Calculated properties

## glassy In₂O₃, In atom (bonded to 5 O; 3.02 Å from the defect) at an O vacancy holding two H (charge 0; as two H on metals; the missing O was bonded to 4 In; nearest metals In at 2.0 Å, In at 2.1 Å, In at 2.9 Å, In at 3.2 Å and In at 3.6 Å)
HSE06 on r2SCAN geometries results
remark: such values missed their lab check, which had only other elements; a learned potential made the glass; the structure isn't a minimum in HSE06; the sign means little, as η is near 1
¹¹⁵In quadrupolar coupling constant C_Q: -313 MHz

## (0001) surface of β-Si₃N₄ with NH₂ and NH coverages of 6.0 and 6.0 nm⁻², Si atom (in Cl2Si; bonded to 2 Cl, and to N of the surface) of the adsorbed product of the step N-SiCl3* + H → N-SiCl2* + HCl (earlier: SiCl4 binds at N-H and loses Cl as HCl), surface coverage 0.67 nm⁻²
r2SCAN on r2SCAN+rVV10 geometries results
remark: the product may have lower forms; less sure, as electrons probably drifted into a level that the hole pulls down
net Bader charge of the core-ionized silicon atom, core-hole charge included: 1.87 e
local spin moment of Si in the presence of the core hole: 0.19 μB
adsorbate's uptake of Bader electrons in response to core ionisation (overstates the charge transfer): 0.62

## Si2Cl6 adsorbed on bare α-Al2O3(0001), coverage 0.73 per nm², intact
r2SCAN+rVV10 results
remark: at best metastable, as a reacted form is lower in r2SCAN+rVV10
shortest adsorbate–surface Cl–Al distance: 2.50 Å
largest Si-Cl bond length change, adsorbed minus free molecule: 0.054 Å
largest adsorption-induced change in Si-Si bond length: 0.043 Å

## reaction H2* + Cl* → HCl* + H* on Si-terminated C54-TiSi2(111)
optB88-vdW//rev-vdW-DF2 results
remark: not checked against measurements
reaction energy for separately adsorbed reactants and products: 0.61 eV

## an isolated pair of neutral N and Si atoms, lowest electronic state found, the interaction energy over the bare nuclei's repulsion
scalar-relativistic r2SCAN results
remark: not checked against measurements
interatomic screening function at 0.4 Å separation: 0.143
interatomic screening function at 0.45 Å separation: 0.117
interatomic screening function at 0.5 Å separation: 0.0959
interatomic screening function at 0.6 Å separation: 0.0673
interatomic screening function at 0.7 Å separation: 0.0493
interatomic screening function at 0.8 Å separation: 0.0365

## hydrolytic cleavage of the Si-Si bond of Si(SiH₃)₂(OH)-SiH₃ in liquid water (cluster model for Si), no further explicit waters, etchant at 1 mol/L, direct path with no adduct
ωB97M-V/SMD//B3LYP-D4 results
remark: this method missed its lab check; a structure keeps a stray imaginary mode
Eel(reactant complex) − Eel(separated reactants): -20.7 kJ mol⁻¹

## the gas-phase dissociation MoF5Cl → MoF4Cl + F
PBE0-D3(BJ)//ωB97X-D3(BJ) results
remark: not checked against measurements
bond dissociation energy (BDE) at 0 K: 3.30 eV

## clean MgO(100), Br atom (bonded to Mg of the surface; accepting an H bond from O) of reacted HBr (split into Br (on Mg) and H (on O)), surface coverage 0.71 nm⁻²
r2SCAN ΔSCF on r2SCAN+rVV10 geometries results
remark: not checked against measurements; other products may be lower
Br 3d5/2 binding energy minus that of Br bonded to H in gaseous HBr: -4.96 eV
Br 3d5/2 CLS in the initial-state approximation, relative to Br bonded to H in isolated HBr molecules: -3.06 eV
electronic relaxation part of the bromine 3d5/2 XPS shift, referenced to Br attached to H in HBr vapour: -1.90 eV

## gas-phase dissociation Al(acac)3⁻ → Al(acac)2 + acac⁻, acac: acetylacetonato
ωB97M-V//ωB97X-D3(BJ) results
remark: not checked against measurements
D(0 K): 1.89 eV

## amorphous In-Zn-O with In:Zn = 2:1, In atom (bonded to 5 O; 3.17 Å from the defect) at an O vacancy (charge +2; the missing O was bonded to 3 In and 1 Zn; nearest metals Zn at 1.9 Å, In at 2.3 Å, In at 2.6 Å, In at 2.7 Å and In at 3.2 Å)
LAK on r2SCAN geometries results
remark: such values missed their lab check, which had only other elements; a learned potential made the glass
¹¹⁵In quadrupolar coupling constant C_Q: -231 MHz

## the reaction SiHOC(CH3)(CHC(CH3)(O))* → SiOC(CH3)(CHC(CH3)(O))* + H* on Si-terminated MnP-type RhSi(011) (axes b < a < c)
rev-vdW-DF2 results
remark: not checked against measurements
reaction energy for separately adsorbed reactants and products: 0.57 eV

## Y-doped tetragonal (P42/nmc) HfO₂ with Y on 6.25% of cation sites and compensating vacancies on 1.56% of O sites, εxx = εyy = 0% referred to the polar phase's (111) plane, this phase's own lowest-energy orientation, one SQS realization, Hf₃₀Y₂O₆₃
r2SCAN+rVV10 results
remark: not checked against measurements; the tetragonal cell is distorted, and is tetragonal only on average
pseudocubic short-axis length: 5.070 Å
pseudocubic lattice parameter bpc, with apc ≤ bpc ≤ cpc: 5.079 Å
maximum pseudocubic lattice parameter: 5.166 Å

## restructured amorphous SiO₂ bearing OH groups, of which 2.8 per nm² have been replaced with fluorine, reaction OH(surface) + HF(g) → F(surface) + H2O(g), 1.45 nm² surface cell
rev-vdW-DF2//r2SCAN+rVV10 results
remark: not checked against measurements; one patch of a glass that a learned potential made
integral reaction energy at this coverage, averaged from zero coverage: -0.32 eV
mean ΔE_rxn from 1.4 nm⁻² up to this coverage: -0.30 eV

## wurtzite GaN with Zn on 6.25% of the cation sites and compensating vacancies on 2.08% of the N sites, stress-free, one quasi-random Ga45Zn3N47 cell
HSE06 results
remark: this method missed its lab check
calculated VBM–CBM gap (counting any defect levels): 2.1 eV

## hydrolytic scission of the Si–Si bond of the silicon model cluster SiH(SiH₃)₂-SiH₃ in water with assistance from ethylenediamine (EDA), 3 added explicit waters, c(etchant) = 1 mol/L, along the associative path
PBE0-D3(BJ)/SMD//B3LYP-D4 results
remark: this method missed its lab check
ΔG‡(25 °C, largest rise from reactants or any earlier minimum): 72.6 kJ mol⁻¹
decadic logarithm of the Eyring–Polanyi rate per bond in s⁻¹ at 25 °C with etchant at 1 mol dm⁻³: 0.1

## wurtzite zinc monoxide (space group #186), La(Zn), direction-averaged, q = +1, n_def = 1e20 cm⁻³, carrier-phonon scattering not included
PBEsol (partly with r2SCAN force constants) + T-matrix and Boltzmann transport results
remark: the same calculation in r2SCAN missed its lab check on dopants that give free carriers; the defect's scattering is probably a little low
phonon thermal conductivity at 200 K: 35.2 W m-1 K-1
phonon thermal conductivity at 400 K: 19.6 W m-1 K-1
phonon thermal conductivity at 600 K: 13.2 W m-1 K-1

## platinum dialuminide (PtAl₂) (space group #225), (210) face, outer planes as cut: Al2/Pt/Al2/Pt at depths of 0.0/0.7/1.3/2.0 Å
r2SCAN+rVV10//rev-vdW-DF2 results
remark: not checked against measurements
surface energy σ (at mid-range chemical potentials): 1.8 J/m2

## monoclinic HfO2 (space group P21/c), interstitial Ni, charge -1, spin 1/2, about C1 symmetry, nucleus: Hf with 7 O at 2.10 to 2.26 Å and 1 Ni at 2.71 Å, 2.71 Å from the atom with the most spin
PBEsol on HSE06 geometries results
remark: hardly checked against measurements for such a metal; this charge is never the stable one; the orbital term is left out, and may be large; the isotropic part lacks core polarization
Hf-177 isotropic HFCC: -4.72 MHz
axial hyperfine constant b of hafnium-177 with A∥ = a + 2b: 1.92 MHz

## initially bare Mo(100), after adsorbing 10.1 S per nm², removal of one surface atom as Mo(g), 0.79 nm² cell
rev-vdW-DF2//r2SCAN+rVV10 results
remark: not checked against measurements; an upper bound; r2SCAN+rVV10's magnetism here may be an artefact
lowest-energy removal cost among the sites examined, any ligands taken off the surface: 7.54 eV

## appearance of F⁺ from gaseous OsF₃ under electron impact (co-products: OsF₂ + 2 e⁻)
ωB97M-V//ωB97X-D3(BJ) results
remark: not checked against measurements
thermochemical threshold Eth(0 K): 21.23 eV

## the aqueous equilibrium [RuO2F(OH)(H2O)] + HF ⇌ [RuO2F2(H2O)] + H2O
ωB97M-V/C-PCM//B3LYP-D4 with no outer waters results
remark: not checked against measurements, and ωB97M-V/SMD's mean absolute error on binding constants is 8.1 log units
common logarithm of the reaction equilibrium constant at 25 °C: -1.4

## dititanium nitride (Ti₂N) (space group #136), bound O–vacancy pair, with the vacancy on the N site,, O neighboring 6 Ti, incl. N vacancy formation, μ_O from H₂O with H₂ as product, μ_N from pure N
RPBE on rescaled r2SCAN geometries results
remark: not checked against measurements
solution energy without ZPE correction: 0.97 eV
dissolution energy with r2SCAN zero-point correction: 0.77 eV

## single Pd atom adsorbed on Si(111) with a monolayer of H (one atop each top-layer Si atom)
PBEsol results
remark: the same calculation in r2SCAN+rVV10 missed its lab check on barriers; it lies within the top layers, so is no ordinary adatom
adatom migration barrier for hopping in the most favorable direction: 0.485 eV

## Ge dangling bond back-bonded to three Ge atoms near the GeO₂/Ge(001) interface, 1.5 Å into the Ge from interface 2, total charge 0, reaction: Ge• + HF → Ge-F + H
r2SCAN+rVV10 results
remark: one path at one site in one model; the released atom ends up bonded, not free; not checked against measurements
ΔEFS vs. DB⁰ + HF(g): 0.32 eV
total-energy change from separated reactants to separated products: 1.62 eV